Task: estimate the PBEsol on HSE06 geometries result for a complex of a Si substitutional on Al and a native N interstitial in wurtzite AlN in P63mc (charge +1, spin 1/2, about Cs symmetry, nucleus: Al with 4 N at 1.87 to 1.89 Å, 4.21 Å from the atom with the most spin, mean of 2 alike) (remark: the sign means little, as η is near 1).
Answer: ²⁷Al quadrupolar coupling constant 1.01 MHz

Q: What does DD-PBE0 on HSE06 geometries give for a Mo substitutional on Al in α-Al2O3 (charge +1, spin 1, about C1 symmetry, nucleus: Al with 6 O at 1.85 to 1.98 Å, 3.55 Å from the atom with the most spin, mean of 2 alike)?
A: The ²⁷Al quadrupolar coupling constant is 1.55 MHz and the Voronoi atomic spin population ρ is 0.003 electrons.